HfTiN2 (space group C2/m) by WC (remark: doubtful: it includes the strain energy of another functional's geometry) => E_form -2.12 eV per atom
niobium vanadium silicide NbVSi₂ (space group Immm, no. 71) by GGA-PBEsol => E_form -0.37 eV per atom
TiMg₂GeO₆ (space group R3, no. 146) by GGA-PBEsol (remark: doubtful: it includes the strain energy of another functional's geometry) => E_form -2.60 eV per atom
Ta4InAlC2 (space group P-6m2) by PET-OMat-S (machine-learned potential) => E_form -0.49 eV per atom